amorphous Al₀.₅₅Si₀.₂₉Na₀.₁₆O₁.₄₈₅ was studied in DFT-r2SCAN (remark: a learned potential made the glass), where its DC dielectric constant equals 6.09.
amorphous Si₀.₆₇P₀.₁₇Li₀.₁₆O₁.₈₄₅ was studied in r²SCAN+rVV10 (remark: a learned potential made the glass), where its gravimetric density equals 2.232 g/cm3, its elastic modulus (E) equals 53.6 GPa, its mean cation coordination number equals 3.97, its average bond length d_avg equals 1.657 Å and its formation energy per atom (E_form) equals -2.79 eV atom⁻¹.
Within r²SCAN with HSE06's shift, amorphous Si₀.₈₁P₀.₁₉O₂.₀₉₅ (remark: a learned potential made the glass) is found to have a theoretical optical band gap (Tauc) of 7.91 eV and a refractive index at 633 nm of 1.481.
amorphous Al61Sr17La14Nb8 oxide was studied in r²SCAN with HSE06's shift (remark: a learned potential made the glass), where its theoretical optical band gap (Tauc) equals 4.98 eV and its refractive index at 633 nm equals 1.761.